Simulation summary

amorphous InGaZnO4, O atom (bonded to 1 In, 2 Ga and 1 Zn; 3.33 Å from the defect) at an O vacancy holding one H (charge -1; as H on metal; the missing O was bonded to 3 In and 1 Ga; nearest metals In at 1.6 Å, In at 1.8 Å, In at 2.2 Å, Zn at 3.5 Å and Ga at 3.6 Å) / LAK on r2SCAN geometries (remark: such values missed their lab check; a learned potential made the glass; metals trap two of the electrons, and in HSE06 such forms are almost never as stable as charge +1) / ¹⁷O quadrupolar coupling constant C_Q 3.32 MHz